Calculated properties

Crystal, Case, Functional, Remark, ΔE_B(In 3d) with respect to the pristine-film In average [eV]
non-crystalline InGaZnO4 formed by cooling at 3 kelvin per picosecond, "In atom (with a share of the trapped electrons; neighbours O at 2.07, 2.10 and 2.36 Å; nearest metal In at 2.93 Å; 1.79 Å from the defect) at an O vacancy holding one H (charge -1; as H on metal; the missing O was bonded to 2 In and 1 Zn; nearest metals In at 1.8 Å, In at 1.8 Å, Zn at 2.0 Å, Ga at 3.0 Å and Ga at 3.4 Å)", HSE06 ΔSCF on r2SCAN geometries, "not checked against measurements; a learned potential made the glass; metals trap two of the electrons, and in HSE06 such forms are almost never as stable as charge +1; without the cell's charged background, about 0.2 eV higher per unit of positive charge", -0.54